Simulation summary

[LDA] YAgNF (space group P3m1, no. 156) (remark: doubtful: it includes the strain energy of another functional's geometry): enthalpy of formation = -1.2 eV atom⁻¹
[MACE-MPA-0 (machine-learned potential)] YBO3 (space group Pm-3m, no. 221): enthalpy of formation = -2.4 eV atom⁻¹
[r2SCAN] Sn3HfO8 (space group Immm, no. 71): enthalpy of formation = -2.3 eV atom⁻¹
[SevenNet-l3i5 (machine-learned potential)] Al2SeS (space group P-6m2) (remark: doubtful: it includes the strain energy of another functional's geometry): enthalpy of formation = -0.8 eV atom⁻¹
[SevenNet-l3i5 (machine-learned potential)] CuNi (space group P-6m2, no. 187): enthalpy of formation = 0.0 eV atom⁻¹
[LDA] fluorite-type SnO2 (space group Fm-3m): enthalpy of formation = -1.8 eV atom⁻¹; vs measured: SnO2 (tetragonal, P42/mnm): formation enthalpy = -580.7 kJ/mol (298 K)
[r2SCAN+rVV10] Cd2PbSeTe2 (space group Cm, no. 8) (remark: doubtful: it includes the strain energy of another functional's geometry): enthalpy of formation = -0.5 eV atom⁻¹
[rev-vdW-DF2] TaBiSr2O6 (space group Pmm2, no. 25): enthalpy of formation = -2.6 eV atom⁻¹
[r2SCAN] CoVSi (space group F-43m, no. 216): enthalpy of formation = -0.5 eV atom⁻¹
[PBE+D3(BJ)] Al3In2As5 (space group C2, no. 5) (remark: doubtful: it includes the strain energy of another functional's geometry): enthalpy of formation = -0.3 eV atom⁻¹
[PBE+U] NiMn6YO12 (space group C2/m, no. 12): enthalpy of formation = -2.1 eV atom⁻¹
[SevenNet-l3i5 (machine-learned potential)] SnNi2Ru (space group Fm-3m, no. 225): enthalpy of formation = 0.0 eV atom⁻¹